{"compound": "orthorhombic VNi2B4 (vanadium nickel boride)", "space_group": "Immm", "method": "r2SCAN", "quadrupole coupling size (Ni) [MHz]": 14.4, "highest NQR line (Ni) [MHz]": 7.70}
{"compound": "LiLa2MoO6", "space_group": "P21/c", "method": "r2SCAN+U", "quadrupole coupling size (La) [MHz]": 56.7, "highest NQR line (La) [MHz]": 12.1, "field gradient Vzz (Mo) [×10²¹ V/m²]": 8.44, "field gradient's asymmetry (Mo)": 0.61, "quadrupole coupling size (Mo) [MHz]": 4.49, "highest NQR line (Mo) [MHz]": 1.27}
{"compound": "Bi2InO4Cl", "space_group": "P4/mmm", "method": "r2SCAN", "quadrupole coupling size (In) [MHz]": 13.2, "highest NQR line (In) [MHz]": 2.20, "field gradient Vzz (O) [×10²¹ V/m²]": -3.52, "field gradient's asymmetry (O)": 0.89, "quadrupole coupling size (O) [MHz]": 2.18, "highest NQR line (O) [MHz]": 0.587}
{"compound": "CrB-type vanadium monoboride", "method": "r2SCAN", "quadrupole coupling size (B) [MHz]": 0.107, "highest NQR line (B) [MHz]": 0.053}
{"compound": "monoclinic CsBeUN3 (cesium beryllium uranium nitride)", "space_group": "P21/m", "method": "r2SCAN", "quadrupole coupling size (Be) [MHz]": 0.825, "highest NQR line (Be) [MHz]": 0.419, "field gradient Vzz (U) [×10²¹ V/m²]": 88.2, "field gradient's asymmetry (U)": 0.15}
{"compound": "Ba2ZrW2N6", "space_group": "R-3m", "method": "r2SCAN", "quadrupole coupling size (Zr) [MHz]": 16.1, "highest NQR line (Zr) [MHz]": 4.84, "field gradient Vzz (W) [×10²¹ V/m²]": 51.1, "field gradient's asymmetry (W)": 0.00, "field gradient Vzz (N) [×10²¹ V/m²]": 5.18, "field gradient's asymmetry (N)": 0.71}
{"compound": "orthorhombic K2SrTiO4 (potassium strontium titanium oxide)", "space_group": "Pmn21", "method": "r2SCAN", "quadrupole coupling size (Sr) [MHz]": 26.1, "highest NQR line (Sr) [MHz]": 4.32, "field gradient Vzz (Ti) [×10²¹ V/m²]": 2.00, "field gradient's asymmetry (Ti)": 0.61, "quadrupole coupling size (Ti) [MHz]": 11.9, "highest NQR line (Ti) [MHz]": 2.46}
{"compound": "orthorhombic intermetallic BaCuSn2", "space_group": "Cmcm", "method": "r2SCAN", "quadrupole coupling size (Cu) [MHz]": 4.97, "highest NQR line (Cu) [MHz]": 2.83}
{"compound": "tetragonal Pt5GeSb", "space_group": "P4/mmm", "method": "r2SCAN", "quadrupole coupling size (Sb) [MHz]": 45.4, "highest NQR line (Sb) [MHz]": 13.6}
{"compound": "CaPt3In2", "space_group": "P6/mmm", "method": "r2SCAN", "quadrupole coupling size (In) [MHz]": 265, "highest NQR line (In) [MHz]": 44.2}
{"compound": "orthorhombic LaAuOTe", "space_group": "Cmme", "method": "r2SCAN", "quadrupole coupling size (O) [MHz]": 0.212, "highest NQR line (O) [MHz]": 0.058, "field gradient Vzz (Te) [×10²¹ V/m²]": -35.1, "field gradient's asymmetry (Te)": 0.89}
{"compound": "monoclinic CsLaHgI6 (cesium lanthanum mercury iodide)", "space_group": "C2", "method": "r2SCAN+rVV10", "quadrupole coupling size (La) [MHz]": 46.0, "highest NQR line (La) [MHz]": 9.84}
{"compound": "tetragonal intermetallic MgPtIn4", "space_group": "I4/mcm", "method": "r2SCAN", "quadrupole coupling size (In) [MHz]": 102, "highest NQR line (In) [MHz]": 16.4}
{"compound": "tetragonal intermetallic NbNi6In", "space_group": "P4/mmm", "method": "r2SCAN", "quadrupole coupling size (In) [MHz]": 19.2, "highest NQR line (In) [MHz]": 3.20}
{"compound": "monoclinic HfZrTiPd4As4", "space_group": "Pm", "method": "r2SCAN", "quadrupole coupling size (Zr) [MHz]": 18.4, "highest NQR line (Zr) [MHz]": 5.03, "field gradient Vzz (Ti) [×10²¹ V/m²]": -1.39, "field gradient's asymmetry (Ti)": 0.41, "quadrupole coupling size (Ti) [MHz]": 8.30, "highest NQR line (Ti) [MHz]": 1.75}
{"compound": "tetragonal intermetallic Hf2Al", "space_group": "I4/mcm", "method": "r2SCAN", "quadrupole coupling size (Al) [MHz]": 4.97, "highest NQR line (Al) [MHz]": 1.49}
{"compound": "tetragonal intermetallic ScNi2Pd", "space_group": "P4/mmm", "method": "r2SCAN", "quadrupole coupling size (Ni) [MHz]": 5.05, "highest NQR line (Ni) [MHz]": 2.91, "field gradient Vzz (Pd) [×10²¹ V/m²]": -7.99, "field gradient's asymmetry (Pd)": 0.00, "quadrupole coupling size (Pd) [MHz]": 128, "highest NQR line (Pd) [MHz]": 38.3}
{"compound": "tetragonal FrLiZnS2 (francium lithium zinc sulfide)", "space_group": "I-4m2", "method": "r2SCAN", "quadrupole coupling size (S) [MHz]": 12.9, "highest NQR line (S) [MHz]": 7.11}
{"compound": "Y2CuScTe5", "space_group": "Cmc21", "method": "r2SCAN+rVV10", "quadrupole coupling size (Sc) [MHz]": 7.35, "highest NQR line (Sc) [MHz]": 1.56}
{"compound": "tetragonal InTiIrO6 (indium titanium iridium oxide)", "space_group": "P42nm", "method": "r2SCAN", "quadrupole coupling size (Ti) [MHz]": 19.8, "highest NQR line (Ti) [MHz]": 4.13}
{"compound": "rhombohedral Na3Sc3CrTe8 (sodium scandium chromium telluride)", "space_group": "R-3m", "method": "r2SCAN+rVV10", "quadrupole coupling size (Sc) [MHz]": 4.41, "highest NQR line (Sc) [MHz]": 0.891, "field gradient Vzz (Cr) [×10²¹ V/m²]": -1.45, "field gradient's asymmetry (Cr)": 0.00, "quadrupole coupling size (Cr) [MHz]": 5.28, "highest NQR line (Cr) [MHz]": 2.64}
{"compound": "Ca2NiC2", "space_group": "C2/c", "method": "r2SCAN", "quadrupole coupling size (Ni) [MHz]": 19.3, "highest NQR line (Ni) [MHz]": 9.69, "field gradient Vzz (C) [×10²¹ V/m²]": -3.71, "field gradient's asymmetry (C)": 0.10}
{"compound": "monoclinic Cs2KPBr6", "space_group": "P21/c", "method": "r2SCAN+rVV10", "quadrupole coupling size (K) [MHz]": 0.320, "highest NQR line (K) [MHz]": 0.164, "field gradient Vzz (P) [×10²¹ V/m²]": -0.037, "field gradient's asymmetry (P)": 0.33}
{"compound": "RbYCu2Sb2", "space_group": "P-3m1", "method": "r2SCAN+rVV10", "quadrupole coupling size (Sb) [MHz]": 111, "highest NQR line (Sb) [MHz]": 33.4}